Simulation summary

Crystal, Symmetry, System, Functional, Remark, Result
Cs₂BiAsO₄, C2, with the lattice vectors of Cs₂BiSbO₄, DFT (r2SCAN), -, electron band mass 0.92 m0
Zn₄Se₃S, Pm-3m, -, DFT (LDA), -, atomic volume 17.3 Å^3/atom
InScGaAlO₆, R3, -, DFT-PBEsol, doubtful, orientationally averaged effective hole mass (harmonic average) 6.475 m0
K₂PtC₂, P-3m1, -1% (0001) biaxial strain, DFT-PBE, -, "theoretical direct gap Eg,dir 1.034 eV"